First-principles data

Formula & Symmetry & Method & Remark & net spin moment [μB per atom] \\
\hline
Ti2Si2O7 & C2/m & r²SCAN+U+rVV10 & - & 0.00 \\
Nb8Fe & I4/mmm & r2SCAN & the magnetic order is undecided & 0.05 \\
SrCeO3 & Pnma & r2SCAN & - & 0.00 \\
rutile-type zirconium oxide & - & HSE06 & - & 0.00 \\
pyrite-type copper diselenide & - & r2SCAN & - & 0.00 \\
SrUO2(SeO3)2 & P-1 & HSE06+D3 & - & 0.00 \\
ZrBe$_2$ & P6/mmm & r2SCAN & - & 0.00 \\
Sb$_2$AsS$_2$ & C2/m & optB86b-vdW & - & 0.00 \\
Cu2ZnIn2S5 & Cm & r²SCAN+rVV10 & - & 0.00 \\
TmMg$_{16}$Al$_{12}$ & I$\bar{4}$3m & r2SCAN & 4f moments left out & 0.00 \\
Zr$_3$FeN & Cmcm & r2SCAN & - & 0.00 \\
BaCuBi & P6$_3$/mmc & PBEsol & - & 0.00 \\
InGaTe & Imma & r2SCAN & - & 0.00 \\
ordered BeGeSb$_{1.5}$P$_{0.5}$ & C2 & r²SCAN+rVV10 & - & 0.00 \\
Ba$_3$Cd$_5$ & P6$_3$/mmc & r2SCAN & - & 0.00 \\
TiCrRh$_2$B$_2$ & P$\bar{6}$2m & r2SCAN & the magnetic order is undecided & 0.12 \\
Co6Zn5In & P2/m & r2SCAN & the magnetic order is undecided & 0.74 \\
MgV3O7 & Pnma & r²SCAN+U & the magnetic order is undecided & 0.00 \\
LiLu$_2$Te$_3$ & Immm & r²SCAN+rVV10 & - & 0.00 \\
Ti$_3$WN$_6$ & Cmc2$_1$ & r2SCAN & - & 0.00 \\
HfTa2C3 & P-3m1 & r2SCAN & - & 0.00 \\
Cd$_3$BeTe$_4$ & I$\bar{4}$2m & r²SCAN0 & - & 0.00 \\
monoclinic UFeGe & P21/m & r2SCAN & the magnetic order is undecided & 0.00 \\
Mg8Mn3O11 & R-3m & r²SCAN+U & - & 0.00 \\